First-principles data

According to hybrid DFT (HSE06), the AgInGeO4 (100) surface (I-4) (5.4-Å-thick slab) has a calculated E_g of 2.3 eV.

At the TASK level, Ir2SbAsS2 (P2_1) shows a calculated E_g of 1.8 eV.

According to DFT (PBEsol), lithium hexafluoroplatinate(IV) (Li2PtF6) (P4_2/mnm) has a calculated E_g of 2.5 eV.

At the PBEsol+DMFT level, the (111) surface of Ta2Co6B (Fm-3m) (4.2 Å film) shows a calculated E_g of 0.0 eV.

At the r2SCAN+SOC level, the (001) surface of Ir2RhAl8 (Immm) (5.7 Å film) shows a calculated E_g of 0.0 eV.

Measurements on bulk GeO2 (amorphous) find an optical gap of 5.63 eV. According to SCAN+rVV10, the cristobalite-type germanium dioxide (101) surface (P4_12_12) (8.2-Å-thick slab) has a calculated E_g of 3.9 eV.

At the DFT (r2SCAN) level, the (11-20) surface of Mn2Rh3Ge (P-3m1) (6.4 Å film) shows a calculated E_g of 0.0 eV.

At the GAM level, the PdAg2F5 (100) surface (C2/c) (10.0-Å-thick slab) shows a calculated E_g of 0.0 eV.

At the HSE12s level, a free-standing 2D crystal of HfTaTi2Se8 (Cm) (2-layer slab) shows a calculated E_g of 0.0 eV.

At the HSEsol level, the CoAuIn (11-20) surface (P3m1) (6.7-Å-thick slab) shows a calculated E_g of 0.0 eV.

At the hybrid DFT (HSE06) level, the Zr4C2TeSe (11-20) surface (P-6m2) (5.2-Å-thick slab) shows a calculated E_g of 0.0 eV.

According to PBEsol+DMFT, Hf2MnIr (P4/mmm) has a calculated E_g of 0.0 eV.

At the hybrid DFT (HSE06) level, the Pb4SnSe2Te3 (010) surface (Cm) (4.4-Å-thick slab) shows a calculated E_g of 1.8 eV.

At the hybrid DFT (HSE06) level, the (110) surface of Ta2Co2AlSb (I-42d) (10.2 Å film) shows a calculated E_g of 0.2 eV.

At the hybrid DFT (HSE06) level, AgCu2AuSn2 (Cmcm) shows a calculated E_g of 0.0 eV.

According to hybrid DFT (HSE06), Ga4SnSb2Te (Fmm2) has a calculated E_g of 0.4 eV.